MoOCl4/SiH4 process 5 MoOCl4 (gas) + 8 SiH4 (gas) -> Mo5Si3 (solid) + 5 SiCl4 (gas) + 11 H2 (gas) + 5 H2O (gas) | rev-vdW-DF2 (remark: this method missed its lab check, putting depositions too far uphill) | electronic contribution to the reaction energy -15.45 eV | free energy of reaction, ΔG_r, at 200 °C and a partial pressure of 1 bar for each gas -18.85 eV | free energy of reaction, ΔG_r, at 300 °C and a partial pressure of 1 bar for each gas -19.64 eV | free energy of reaction, ΔG_r, at 400 °C and a partial pressure of 1 bar for each gas -20.45 eV
the reaction WOCl4(g) + 4/3 NH3(g) → W(s) + 2/3 N2(g) + 1/2 O2(g) + 4 HCl(g) | rev-vdW-DF2 (remark: this method missed its lab check, putting depositions too far uphill) | electronic contribution to the reaction energy 4.88 eV | free energy of reaction, ΔG_r, at 200 °C and a partial pressure of 1 bar for each gas 2.66 eV | free energy of reaction, ΔG_r, at 300 °C and a partial pressure of 1 bar for each gas 2.29 eV | free energy of reaction, ΔG_r, at 400 °C and a partial pressure of 1 bar for each gas 1.91 eV
the reaction 8/3 Ti(CH3)Cl3(g) + 8/3 [Al(CH3)2Cl]2(g) → TiAl2(s) + 5/3 TiCl4(g) + 10/3 Al(CH3)Cl2(g) + 10 CH3(g) | RPBE//rev-vdW-DF2 (remark: this method missed its lab check, putting depositions too far uphill) | electronic contribution to the reaction energy 18.61 eV | free energy of reaction, ΔG_r, at 200 °C and a partial pressure of 1 bar for each gas 11.00 eV | free energy of reaction, ΔG_r, at 300 °C and a partial pressure of 1 bar for each gas 9.62 eV | free energy of reaction, ΔG_r, at 400 °C and a partial pressure of 1 bar for each gas 8.27 eV
reaction 18/7 Mo5Si3(s) + MoH2Cp2(g) → 27/7 MoSi2(s) + 10 MoC(s) + 6 H2(g) | optB88-vdW//rev-vdW-DF2 (remark: this method missed its lab check, putting depositions too far uphill) | electronic contribution to the reaction energy -3.09 eV | free energy of reaction, ΔG_r, at 200 °C and a partial pressure of 1 bar for each gas -6.59 eV | free energy of reaction, ΔG_r, at 300 °C and a partial pressure of 1 bar for each gas -7.04 eV | free energy of reaction, ΔG_r, at 400 °C and a partial pressure of 1 bar for each gas -7.51 eV
reaction 5 TiCpCl3(g) + 3 SiCl4(g) + 16 H2(g) → Ti5Si3(s) + 5 CpH(g) + 27 HCl(g) | r2SCAN+rVV10//rev-vdW-DF2 (remark: this method missed its lab check, putting depositions too far uphill) | electronic contribution to the reaction energy 28.74 eV | free energy of reaction, ΔG_r, at 200 °C and a partial pressure of 1 bar for each gas 22.64 eV | free energy of reaction, ΔG_r, at 300 °C and a partial pressure of 1 bar for each gas 21.33 eV | free energy of reaction, ΔG_r, at 400 °C and a partial pressure of 1 bar for each gas 20.06 eV
reaction 4 ZrCpCl3(g) + 6 H2(g) + 2 SiH4(g) → ZrSi2(s) + 3 ZrCl4(g) + 10 C2H4(g) | r2SCAN+rVV10//rev-vdW-DF2 (remark: this method missed its lab check, putting depositions too far uphill) | electronic contribution to the reaction energy 3.25 eV | free energy of reaction, ΔG_r, at 200 °C and a partial pressure of 1 bar for each gas 2.58 eV | free energy of reaction, ΔG_r, at 300 °C and a partial pressure of 1 bar for each gas 2.20 eV | free energy of reaction, ΔG_r, at 400 °C and a partial pressure of 1 bar for each gas 1.86 eV
reaction 4 Al(CH3CH(CH2)CH3)3(g) + 9/2 [Cu(Me-amd)]2(g) → Cu9Al4(s) + 9 HMe-amd(g) + 12 CH3C(CH2)CH3(g) + 3/2 H2(g), HMe-amd: N,N'-dimethylacetamidine, Me-amd: N,N'-dimethylacetamidinate | RPBE//rev-vdW-DF2 (remark: this method missed its lab check, putting depositions too far uphill) | electronic contribution to the reaction energy -3.44 eV | free energy of reaction, ΔG_r, at 200 °C and a partial pressure of 1 bar for each gas -15.60 eV | free energy of reaction, ΔG_r, at 300 °C and a partial pressure of 1 bar for each gas -17.94 eV | free energy of reaction, ΔG_r, at 400 °C and a partial pressure of 1 bar for each gas -20.27 eV
reaction Ru(Me-amd)2(CO)2(g) + 1/2 CH3OH(g) → Ru(s) + 4 HCN(g) + 5/2 CO(g) + 4 CH4(g), Me-amd: N,N'-dimethylacetamidinate | r2SCAN+rVV10//rev-vdW-DF2 (remark: this method missed its lab check, putting depositions too far uphill) | electronic contribution to the reaction energy 6.46 eV | free energy of reaction, ΔG_r, at 200 °C and a partial pressure of 1 bar for each gas -0.60 eV | free energy of reaction, ΔG_r, at 300 °C and a partial pressure of 1 bar for each gas -1.90 eV | free energy of reaction, ΔG_r, at 400 °C and a partial pressure of 1 bar for each gas -3.18 eV
reaction 2 Ti(N(CH3)2)2Cl2(g) + 4 SiH2I2(g) → TiSi2(s) + TiCl4(g) + 2 SiI4(g) + 4 CH3NCH2(g) + 6 H2(g) | r2SCAN+rVV10//rev-vdW-DF2 (remark: this method missed its lab check, putting depositions too far uphill) | electronic contribution to the reaction energy 6.36 eV | free energy of reaction, ΔG_r, at 200 °C and a partial pressure of 1 bar for each gas 1.69 eV | free energy of reaction, ΔG_r, at 300 °C and a partial pressure of 1 bar for each gas 0.89 eV | free energy of reaction, ΔG_r, at 400 °C and a partial pressure of 1 bar for each gas 0.08 eV
reaction 2 Ni(PF3)4(g) + 3 Al(CH3)3(g) → Ni2Al3(s) + 8 PF3(g) + 9/2 C2H6(g) | r2SCAN+rVV10//rev-vdW-DF2 (remark: this method missed its lab check, putting depositions too far uphill) | electronic contribution to the reaction energy -0.78 eV | free energy of reaction, ΔG_r, at 200 °C and a partial pressure of 1 bar for each gas -5.34 eV | free energy of reaction, ΔG_r, at 300 °C and a partial pressure of 1 bar for each gas -6.26 eV | free energy of reaction, ΔG_r, at 400 °C and a partial pressure of 1 bar for each gas -7.13 eV
reaction Cu(hfac)(vtms)(g) + 11/2 H2O2(g) → Cu(s) + vtms(g) + 5 CO2(g) + 3 H2O(g) + 6 HF(g), hfac: hexafluoroacetylacetonate, vtms: vinyltrimethylsilane, SiC5H12 | optB88-vdW//rev-vdW-DF2 (remark: this method missed its lab check, putting depositions too far uphill) | electronic contribution to the reaction energy -18.78 eV | free energy of reaction, ΔG_r, at 200 °C and a partial pressure of 1 bar for each gas -24.97 eV | free energy of reaction, ΔG_r, at 300 °C and a partial pressure of 1 bar for each gas -26.17 eV | free energy of reaction, ΔG_r, at 400 °C and a partial pressure of 1 bar for each gas -27.37 eV
reaction Cu(hfac)(vtms)(g) + [Al(N(CH3)2)3]2(g) → CuAl(s) + Al(N(CH3)2)2(hfac)(g) + vtms(g) + 2 HN(CH3)2(g) + 2 CH3NCH2(g), hfac: hexafluoroacetylacetonate, vtms: vinyltrimethylsilane, SiC5H12 | rev-vdW-DF2 (remark: this method missed its lab check, putting depositions too far uphill) | electronic contribution to the reaction energy 2.93 eV | free energy of reaction, ΔG_r, at 200 °C and a partial pressure of 1 bar for each gas -0.70 eV | free energy of reaction, ΔG_r, at 300 °C and a partial pressure of 1 bar for each gas -1.40 eV | free energy of reaction, ΔG_r, at 400 °C and a partial pressure of 1 bar for each gas -2.09 eV
reaction Mo(CH2CHCH2)Cp(CO)2(g) + 1/5 NH3(g) → Mo(s) + 13/5 CH2CCH2(g) + 1/5 HCN(g) + 2 CO(g) | optB88-vdW//rev-vdW-DF2 (remark: this method missed its lab check, putting depositions too far uphill) | electronic contribution to the reaction energy 5.74 eV | free energy of reaction, ΔG_r, at 200 °C and a partial pressure of 1 bar for each gas 2.49 eV | free energy of reaction, ΔG_r, at 300 °C and a partial pressure of 1 bar for each gas 1.89 eV | free energy of reaction, ΔG_r, at 400 °C and a partial pressure of 1 bar for each gas 1.29 eV
reaction 2 MoI4(g) + (CH3)2NNH2(g) → Mo2N(s) + CH3NCH2(g) + 3/2 H2(g) + 4 I2(g) | r2SCAN+rVV10//rev-vdW-DF2 (remark: this method missed its lab check, putting depositions too far uphill) | electronic contribution to the reaction energy 2.71 eV | free energy of reaction, ΔG_r, at 200 °C and a partial pressure of 1 bar for each gas 0.35 eV | free energy of reaction, ΔG_r, at 300 °C and a partial pressure of 1 bar for each gas -0.04 eV | free energy of reaction, ΔG_r, at 400 °C and a partial pressure of 1 bar for each gas -0.43 eV
reaction Cu(hfac)(cod)(g) + 2 Al(CH3CH(CH2)CH3)3(g) → CuAl2(s) + cod(g) + 3/5 CF2CCHCCF(g) + 11/10 CH3CH(CH3)CH3(g) + 49/10 CH3C(CH2)CH3(g) + 2 CO(g) + 21/5 HF(g), cod: 1,5-cyclooctadiene, hfac: hexafluoroacetylacetonate | RPBE//rev-vdW-DF2 (remark: this method missed its lab check, putting depositions too far uphill) | electronic contribution to the reaction energy 2.63 eV | free energy of reaction, ΔG_r, at 200 °C and a partial pressure of 1 bar for each gas -6.27 eV | free energy of reaction, ΔG_r, at 300 °C and a partial pressure of 1 bar for each gas -7.98 eV | free energy of reaction, ΔG_r, at 400 °C and a partial pressure of 1 bar for each gas -9.68 eV
the reaction Co(iPr-amd)2(g) → Co(s) + 3/2 HiPr-amd(g) + 1/2 CH3CH(CH3)NCCH2(g) + 1/2 CH3CN(g) + 1/4 C2H4(g), HiPr-amd: N,N'-diisopropylacetamidine, iPr-amd: N,N'-diisopropylacetamidinate | rev-vdW-DF2 (remark: this method missed its lab check, putting depositions too far uphill) | electronic contribution to the reaction energy 0.15 eV | free energy of reaction, ΔG_r, at 200 °C and a partial pressure of 1 bar for each gas -1.55 eV | free energy of reaction, ΔG_r, at 300 °C and a partial pressure of 1 bar for each gas -1.88 eV | free energy of reaction, ΔG_r, at 400 °C and a partial pressure of 1 bar for each gas -2.21 eV
reaction of Ir(CH2CHCH2)(CO)3(g) with 9 H2O(g) to give Ir(s), 6 CO2(g) and 23/2 H2(g) | optB88-vdW//rev-vdW-DF2 (remark: this method missed its lab check, putting depositions too far uphill) | electronic contribution to the reaction energy 1.85 eV | free energy of reaction, ΔG_r, at 200 °C and a partial pressure of 1 bar for each gas -3.67 eV | free energy of reaction, ΔG_r, at 300 °C and a partial pressure of 1 bar for each gas -4.40 eV | free energy of reaction, ΔG_r, at 400 °C and a partial pressure of 1 bar for each gas -5.17 eV
reaction 4/5 Ti5Si3(s) + TiCl4(g) → 3/5 Ti5Si4(s) + 2 TiCl2(s) | RPBE//rev-vdW-DF2 (remark: this method missed its lab check, putting depositions too far uphill) | electronic contribution to the reaction energy 0.61 eV | free energy of reaction, ΔG_r, at 200 °C and a partial pressure of 1 bar for each gas 1.83 eV | free energy of reaction, ΔG_r, at 300 °C and a partial pressure of 1 bar for each gas 2.06 eV | free energy of reaction, ΔG_r, at 400 °C and a partial pressure of 1 bar for each gas 2.30 eV
reaction 5 TaCl5(g) + 7/2 H2(g) + 6 NH3(g) → Ta5N6(s) + 25 HCl(g) | RPBE//rev-vdW-DF2 (remark: this method missed its lab check, putting depositions too far uphill) | electronic contribution to the reaction energy 13.31 eV | free energy of reaction, ΔG_r, at 200 °C and a partial pressure of 1 bar for each gas 5.53 eV | free energy of reaction, ΔG_r, at 300 °C and a partial pressure of 1 bar for each gas 4.29 eV | free energy of reaction, ΔG_r, at 400 °C and a partial pressure of 1 bar for each gas 3.02 eV
reaction Ni(EtCp)2(g) + Al(CH3)3(g) → NiAl(s) + 2 cyclo[C(CHCH3)CHCHCHCH](g) + 3/2 C2H4(g) + 5/2 H2(g) | optB88-vdW//rev-vdW-DF2 (remark: this method missed its lab check, putting depositions too far uphill) | electronic contribution to the reaction energy 1.71 eV | free energy of reaction, ΔG_r, at 200 °C and a partial pressure of 1 bar for each gas -1.14 eV | free energy of reaction, ΔG_r, at 300 °C and a partial pressure of 1 bar for each gas -1.62 eV | free energy of reaction, ΔG_r, at 400 °C and a partial pressure of 1 bar for each gas -2.11 eV
reaction Ni(iPr-dad)2(g) + 24 N2O(g) → Ni(s) + 12 CO2(g) + 4 HCN(g) + 14 H2(g) + 24 N2(g), iPr-dad: 1,4-diisopropyl-1,4-diazabutadiene | RPBE//rev-vdW-DF2 (remark: this method missed its lab check, putting depositions too far uphill) | electronic contribution to the reaction energy -48.60 eV | free energy of reaction, ΔG_r, at 200 °C and a partial pressure of 1 bar for each gas -72.27 eV | free energy of reaction, ΔG_r, at 300 °C and a partial pressure of 1 bar for each gas -76.34 eV | free energy of reaction, ΔG_r, at 400 °C and a partial pressure of 1 bar for each gas -80.49 eV
reaction 5/2 Zr(N(CH3)2)4(g) + 2 AlCl3(g) → ZrAl2(s) + 3/2 ZrCl4(g) + 10 CH3NCH2(g) + 5 H2(g) | optB88-vdW//rev-vdW-DF2 (remark: this method missed its lab check, putting depositions too far uphill) | electronic contribution to the reaction energy 12.97 eV | free energy of reaction, ΔG_r, at 200 °C and a partial pressure of 1 bar for each gas 3.42 eV | free energy of reaction, ΔG_r, at 300 °C and a partial pressure of 1 bar for each gas 1.77 eV | free energy of reaction, ΔG_r, at 400 °C and a partial pressure of 1 bar for each gas 0.11 eV
reaction Rh(acac)(cod)(g) + 22 HCOOH(g) → Rh(s) + 35 CO(g) + 41/2 H2(g) + 11 H2O(g), acac: acetylacetonate, cod: 1,5-cyclooctadiene | rev-vdW-DF2 (remark: this method missed its lab check, putting depositions too far uphill) | electronic contribution to the reaction energy 39.48 eV | free energy of reaction, ΔG_r, at 200 °C and a partial pressure of 1 bar for each gas 3.63 eV | free energy of reaction, ΔG_r, at 300 °C and a partial pressure of 1 bar for each gas -2.55 eV | free energy of reaction, ΔG_r, at 400 °C and a partial pressure of 1 bar for each gas -8.74 eV
Mo(N(CH3)2)4(gas) + 6 SiH2I2(gas) → MoSi2(solid) + 4 SiHI3(gas) + 4 CH3NCH2(gas) + 6 H2(gas) | r2SCAN+rVV10//rev-vdW-DF2 (remark: this method missed its lab check, putting depositions too far uphill) | electronic contribution to the reaction energy 1.90 eV | free energy of reaction, ΔG_r, at 200 °C and a partial pressure of 1 bar for each gas -3.04 eV | free energy of reaction, ΔG_r, at 300 °C and a partial pressure of 1 bar for each gas -3.90 eV | free energy of reaction, ΔG_r, at 400 °C and a partial pressure of 1 bar for each gas -4.78 eV